1. B substituting for Si at the (211) twin boundary in C11b MoSi2, solute swapped for a Si atom 3.4 Å from the plane of the boundary, one per 0.85 nm² of boundary area: r²SCAN (remark: not checked against measurements) energy of the segregated solute minus that of the solute on a substitutional site in bulk MoSi2 -0.19 eV
2. Si in place of Mo at the MoSi2(110) (tetragonal) / TiN(111) (Ti-terminated) coincidence interface, antisite on the most compressed Mo site, 1 antisite per 0.71 nm², 4:9 surface-cell match, 0.1° rotation, TiN strained 0.9% and 0.6%: r²SCAN (remark: not checked against measurements; an idealized interface, with no sites tried inside the TiN) energy of the segregated solute minus that of the solute on a substitutional site in bulk MoSi2 -0.31 eV